Calculated properties

Q: What does DFT-PBEsol give for AuPtY2 (space group Fm-3m, #225)?
A: The E_f is -1.01 eV/atom.

Task: estimate the r2SCAN+rVV10 result for HgC2N3 (space group P-1, #2) (remark: without LO-TO splitting).
Answer: highest-frequency Γ mode without LO–TO splitting 2284 1/cm

Task: estimate the DFT-r2SCAN result for potassium lutetium sulfide (KLuS2) (space group R-3m, #166).
Answer: magnetization M 0.00 μB per atom

Task: estimate the DFT-r2SCAN result for Th2AlH4 (space group I4/mcm).
Answer: mean atomic volume 13.6 Å³ per atom

Task: estimate the r2SCAN+rVV10 result for Ru3Hf2LuSi3 (space group Ama2, #40).
Answer: mean atomic volume 15.7 Å³ per atom

Task: estimate the a learned potential, on a structure that the potential relaxed and DFT didn't result for LiAg4SbO4 (space group P2/c).
Answer: MLIP-relaxed volume (no DFT relaxation) 12.64 Å³ per atom, MLIP formation energy (MLIP-relaxed structure, no DFT relaxation) -0.986 eV/atom and ML-potential decomposition energy (negative if stable, structure relaxed by the potential and not by DFT) 21 meV atom⁻¹

Task: estimate the r2SCAN+rVV10 result for Ca2AsI (space group R-3m, #166).
Answer: ρ_calc 3.85 g/cm3, energy relative to the most stable decomposition products -42 meV atom⁻¹ and atomisation energy per atom 3.89 eV/atom

Q: What does DFT-r2SCAN give for PbCs2Se2 (space group Pm, #6)?
A: The magnetization M is 0.00 μB per atom.

Q: What does DFT-PBEsol give for Hf2C (space group P-3m1, #164)?
A: The resistivity anisotropy ρ_max/ρ_min is 2.14, the ρph(300 K) along the most conductive axis is 19.16 μΩ cm and the ρ(300 K) for 8 nm × 8 nm wire is 31.6 μΩ cm.

Q: What does r2SCAN+rVV10 give for CdScLiP2 (space group P3m1, #156)?
A: The mean atomic volume is 18.4 Å³ per atom.

Task: estimate the a learned potential, which relaxed it where DFT didn't result for Ga3Mg4Lu (space group P4/mmm, #123).
Answer: volume V from ML-potential-only geometry optimization 21.39 Å³ per atom, formation energy E_f from a purely MLIP-based relaxation -0.190 eV/atom and ML-predicted energy above hull at the ML-relaxed geometry 98 meV atom⁻¹

Task: estimate the DFT-PBEsol result for Ru2YP2 (space group I4/mmm, #139).
Answer: lowest intraband plasma frequency over all polarization directions 3.75 eV, largest principal value of the plasma frequency tensor 5.29 eV, r.m.s. velocity on the Fermi surface 5.45 10⁵ m/s, resistivity–mean free path product 15.5 10⁻¹⁶ Ω m², resistivity × electron MFP, best axis 11.2 10⁻¹⁶ Ω m² and worst-axis ρλ product 19.3 10⁻¹⁶ Ω m²

Q: What does r2SCAN+rVV10 give for Os2Ge3 (space group Pbcn)?
A: The frequency of the softest optical mode at the Brillouin-zone center is 59 1/cm, the max. Gamma-point phonon frequency (incl. LO/TO splitting) is 336 1/cm and the mean wavenumber of the polar vibrational modes is 86 1/cm.

Task: estimate the DFT-r2SCAN result for Ag3Cs5Cl4 (space group P-3m1, #164).
Answer: plasma energy (minimum over polarisation directions) 0.00 eV, solar absorptance of a flat surface 60 %, localised surface plasmon Q factor (−ε1/ε2) for 633 nm light 0.08, reflectance R at λ = 633 nm 41 % and visible light transmittance of a film 10 nm thick 94 %

Task: estimate the linear response in PBEsol result for Heusler AlCu2Sc.
Answer: total EPC strength 0.31

Q: What does r2SCAN+rVV10, averaged at 300 K give for NbSe2I2 (space group C2/m, #12)?
A: The avg. mh* is 2.01 mₑ.